When Ta₂NbCdP₂S₂ (Pmn2₁, #31) is calculated with r²SCAN, the V/N is 18.3 Å^3/atom.
We ran band alignment in G0W0 (on r2SCAN's bands) on a (01-12)-oriented Sr₄Hf₃Si(BO₃)₈ surface (R-3, #148) and found that its G₀W₀ ionization energy (IE) of the lowest-energy facet is 8.83 eV and its EA (G0W0, most stable surface) is 0.73 eV.
When ordered Hf₀.₈₇₅Zr₀.₁₂₅O₂ (P1, #1) is calculated with r²SCAN, the magnetic moment is 0.00 Bohr magnetons per atom.
We ran r2SCAN+rVV10 on ScSiS₃ (R-3, #148) and found that its crystallographic density Dx is 2.65 g cm⁻³, its formation energy with respect to competing phases is 40 meV atom⁻¹ and its cohesive energy is 5.06 eV atom⁻¹.
We ran r²SCAN on ordered Sr₀.₂₅Ca₀.₇₅Lu₂O₄ (Pm, #6) and found that its V/N is 13.3 Å^3/atom.
We ran HSE06, as a correction to r2SCAN+rVV10 on a (100)-oriented K₂CuP surface (Cmcm, #63) and found that its ionisation energy calculated with HSE06 is 1.77 eV and its electron affinity χ of the lowest-energy surface calculated with HSE06 is -0.11 eV.
We ran r2SCAN+rVV10 on MgZnBe2Te4 (I-4) and found that its heat of formation is -0.59 eV atom⁻¹.
When a (21-30)-oriented NaLiTlMgSbSe₄ surface (P6₃mc, #186) is calculated with r²SCAN (remark: perhaps lowered by a distortion), the surface energy γ is 0.35 J/m2.